| crystal | case | functional | remark | result |
|---|---|---|---|---|
| amorphous phase of InGaZnO$_4$ (3 K/ps quench) | O atom (bonded to 1 Ga and 2 Zn; 3.65 Å from the defect) at an O vacancy (charge 0; the missing O was bonded to 1 In and 2 Ga; nearest metals Ga at 1.5 Å, Ga at 1.7 Å, In at 2.4 Å, In at 3.2 Å and Ga at 3.6 Å) | DFT-r2SCAN | such values missed their lab check; a learned potential made the glass | ¹⁷O quadrupole coupling C_Q (eQV_zz/h) 4.79 MHz; EFG asymmetry parameter η 0.34 |
| amorphous SiO$_2$ with 4.1 OH/nm² | reaction Ru(tmm)(CO)3 → Ru(tmm)(CO)2* + CO (Ru(tmm)(CO)3 = tricarbonyl(trimethylenemethane)ruthenium) at a full inhibitor layer of butyltrihydroxysilane (bound by Si(nBu)(OH)3 + H* → SiC4H11O2* + H2O; 2.8 per nm²), 10 Pa gas pressure, 1.45 nm² cell | transition-state theory on ωB97M-V//r2SCAN+rVV10 | not checked against measurements; from a constrained structure, not a true saddle; one patch of a glass that a learned potential made; the final products' energy is unknown; the slab has a lower form; with estimated vibrations | log10 of the site-normalized net reaction rate in s⁻¹ at 150 °C, with competing channels neglected -28.2; log10 of the site-normalized net reaction rate in s⁻¹ at 250 °C, with competing channels neglected -23.1; log10 of the site-normalized net reaction rate in s⁻¹ at 350 °C, with competing channels neglected -19.7 |